DFT results

HSE06 hybrid DFT run on NaAu3O4 (space group P21/c) finished: calculated band gap = 1.24 eV
r2SCAN meta-GGA run on Zr6N2H (space group Pnnm) finished: volume = 16.3 Å³ per atom
a calculation of effective masses (r²SCAN on HSE06's structure, without spin-orbit coupling) run on wurtzite gallium(III) nitride finished: holes' distance to the next band at their edge = 0.00 eV
r2SCAN meta-GGA run on Zr2CdN (space group P63/mmc) finished: bulk modulus = 129 GPa
r2SCAN meta-GGA run on Ca5MnO6 (space group C2/m) finished: shear modulus = 76 GPa, Young's modulus = 190 GPa
G0W0 from r²SCAN run on thallium(I) arsenate (space group P63) finished: calculated excess of the least direct gap over the band gap by G0W0, before the exciton = 0.21 eV
anisotropic Eliashberg theory in r²SCAN run on ZrAsSe (space group P4/nmm), spin-orbit: if heavy finished: superconducting temperature by anisotropic Eliashberg theory in r2SCAN, with any correction for spin-orbit coupling = 1.8 K
r2SCAN meta-GGA run on Li2SrSiSe4 (space group I-42m) finished: bulk modulus = 39 GPa
r²SCAN+U run on LiNiVO4 (space group P4122) (remark: the magnetic order is undecided) finished: magnetic moment = 0.29 μB per atom
r2SCAN meta-GGA run on Sr6BiO8 (space group Fm-3m) finished: volume = 17.9 Å³ per atom
r2SCAN meta-GGA run on barium superoxide (space group C2/c), (021) facet finished: surface energy = 0.29 J/m²
derived from displacements and Berry phases for the dielectric response (r²SCAN+U) run on inverse trirutile Cr2WO6 (space group P42/mnm) finished: lowest polar vibration = 247 cm⁻¹